r²SCAN gives garnet Li₃Nd₃Te₂O₁₂ a density of 6.00 g/cm³ and a decomposition energy (negative if stable) of -44 meV per atom. revTPSS gives Mn₃Pd₇ (space group C2/m, #12) a magnetic moment of 0.00 μ_B/atom. a search for surface states (r2SCAN, from the crystal's gap and with no slab) gives Y247 (Ba₄Y₂Cu₇O₁₅) (remark: with no slab calculated) a surface band gap (semilocal DFT) of 0.00 eV. r2SCAN+rVV10 gives Sc₂InS (space group P6₃/mmc, #194) a mean atomic volume of 20.7 Å3/atom. r²SCAN predicts that Sr₁₂LaLu₂₃O₄₈ (space group Cm, #8) has a formation enthalpy of -3.59 eV atom⁻¹. GW (G0W0@r2SCAN) predicts that Ca4SiN4 (space group P21/c) has a computed band gap E_g of 2.76 eV. In experiments on OsSi (P213), the band gap is 0.34 eV (cubic FeSi type, 300 K). HSE gives FeSi-type OsSi (space group P213) a computed E_g^dir of 1.19 eV and a computed band-gap energy (incl. SOC) of 0.77 eV. r²SCAN gives interstitial H (Hᵢ) in ScHf₄N₅ (space group R3̄m, #166) a binding energy E_b of one inserted H atom of -1.44 eV, a V(host + one H atom) − V(host) of 3.3 Å³ and a net spin moment change of the simulation cell after inserting one hydrogen atom of 0.00 μ_B. r²SCAN predicts that Zr6Rh7Ga16 (space group Fm-3m) has a surface energy γ of the lowest-energy face in its most stable termination of 1.22 J/m^2 and a work function Φ for the most stable facet and termination of 4.25 eV. r²SCAN gives CaBiO₂Cl (space group P2₁/m, #11) a magnetic moment of 0.00 μ_B/atom. optB86b-vdW gives MgGeO₃ ilmenite a magnetic moment of 0.00 μ_B/atom. r2SCAN+U predicts that NiSnF₄ (space group P1̄, #2) has a density of 5.24 g/cm³ and a decomposition energy (negative if stable) of 22 meV per atom.